Calculated properties

optB88-vdW gives Cd3 Pb2 Se6 Zn1 [P4/mmm, tetragonal] a density of electronic states g(E) within roughly 0.4 eV on either side of the Fermi level of 0.204 states/eV per atom.

PBE gives O8 Pb1 Si2 W1 [Pmmm, orthorhombic] (at 7.5 GPa) a density of electronic states g(E) within roughly 0.4 eV on either side of the Fermi level of 0.314 states/eV per atom.

PBEsol gives CdCuSSe [R3m] (on the lattice of CdMnSSe) a density of electronic states g(E) within roughly 0.4 eV on either side of the Fermi level of 0.590 states/eV per atom.

PBEsol gives Fe1 Mn1 Ni2 [Imm2, orthorhombic] (-0.5% biaxial strain in the (100) plane) a density of electronic states g(E) within roughly 0.4 eV on either side of the Fermi level of 1.361 states/eV per atom, a maximum atom-resolved spin moment of 2.232 μ_B, an energy relative to the unstrained structure of 0.438 meV atom⁻¹ and a ⟨σ∥⟩ (tension positive) of -1.331 GPa.

PBEsol gives MoB2 [P63/mmc] (+2.25% uniaxial strain along [1-100]) a density of electronic states g(E) within roughly 0.4 eV on either side of the Fermi level of 0.279 states/eV per atom, an energy relative to the unstrained structure of 7.193 meV atom⁻¹ and a uniaxial stress (+ tensile, − compressive) of 11.54 GPa.

WC predicts that Mo1 O9 W2 [P4/mmm, tetragonal] has a density of electronic states g(E) within roughly 0.4 eV on either side of the Fermi level of 0.274 states/eV per atom.

r²SCAN predicts that C1 Hf6 N5 [C2/m, monoclinic] (+1.6% uniaxial strain along [100]) has a density of electronic states g(E) within roughly 0.4 eV on either side of the Fermi level of 0.247 states/eV per atom, an energy relative to the unstrained structure of 4.440 meV atom⁻¹ and a uniaxial stress (+ tensile, − compressive) of 7.699 GPa.

LDA gives Co1 Ni1 Si4 [R-3m, rhombohedral] (-2.4% biaxial strain in the (0001) plane) a density of electronic states g(E) within roughly 0.4 eV on either side of the Fermi level of 0.190 states/eV per atom.